{"compound": "trigonal CdMgTe2", "space_group": "P3m1, No. 156", "system": "at 1.5 GPa", "method": "revPBE+U", "calculated energy gap [eV]": 1.39}
{"compound": "tetragonal CoF2", "space_group": "P42/mnm, No. 136", "method": "PBE+U", "calculated energy gap [eV]": 3.37}
{"compound": "monoclinic SiGe", "space_group": "Cm, No. 8", "system": "(001)-plane biaxial strain: +1.6%", "method": "HSE06@PBE", "calculated energy gap [eV]": 0.85, "measured": "Si0.5Ge0.5 (alloy, amorphous): optical gap 1.43 eV (film, hydrogenated a-Si,Ge:H, about 50 at.% Ge, magnetron sputtered, Tauc plot)"}
{"compound": "YTeCl", "space_group": "P63mc", "method": "r2SCAN+rVV10", "calculated energy gap [eV]": 1.84}
{"compound": "tetragonal LuTaO4", "space_group": "P-4m2, No. 115", "method": "HSE06@PBE", "calculated energy gap [eV]": 4.51}
{"compound": "rhombohedral MoReS4", "space_group": "R3m, No. 160", "system": "at 1.5 GPa", "method": "revTPSS", "calculated energy gap [eV]": 0.00}
{"compound": "hexagonal BaGaBO3H2", "space_group": "P63/m, No. 176", "method": "LAK", "calculated energy gap [eV]": 4.36}
{"compound": "monoclinic SnSi3Ge4", "space_group": "Cm, No. 8", "method": "GGA-PBE", "remark": "doubtful: the gap is so narrow that the bands may be crossed or inverted", "calculated energy gap [eV]": 0.04}
{"compound": "cubic Ba2AgO6I", "space_group": "Fm-3m, No. 225", "system": "at 9 GPa", "method": "PBE+D3(BJ)", "calculated energy gap [eV]": 0.00}
{"compound": "Cu2FeSnS4", "space_group": "Fmm2", "system": "+4.5% biaxial strain in the (100) plane", "method": "LDA", "calculated energy gap [eV]": 0.00, "measured": "unstrained Cu2FeSnS4 (I-42m): band gap 1.3 eV"}
{"compound": "trigonal CaMn2Sb2", "space_group": "P-3m1, No. 164", "system": "under biaxial strain of -2.4% in the (0001) plane, other dimensions fixed", "method": "r²SCAN", "calculated energy gap [eV]": 0.26}
{"compound": "tetragonal Al2AsSb", "space_group": "P4/mmm, No. 123", "system": "at 2 GPa", "method": "TPSS", "calculated energy gap [eV]": 0.00}
{"compound": "tetragonal Sr2ZrSnO6", "space_group": "I4/m, No. 87", "system": "(001)-plane biaxial strain: +2.25%", "method": "rSCAN", "calculated energy gap [eV]": 4.50}
{"compound": "cubic In3Ga", "space_group": "Fm-3m, No. 225", "method": "LDA", "calculated energy gap [eV]": 0.00}
{"compound": "tetragonal HfO2", "system": "(001)-plane biaxial strain: +0.75%", "method": "GW (G0W0 from LDA)", "calculated energy gap [eV]": 6.35, "measured": "unstrained HfO2 (amorphous): band gap 5.7 eV (electron energy loss spectroscopy)"}
{"compound": "monoclinic Mg5HgSTe2Se3", "space_group": "Cm, No. 8", "system": "(100)-plane biaxial strain: +2.4%", "method": "HSE06@PBE", "calculated energy gap [eV]": 2.06}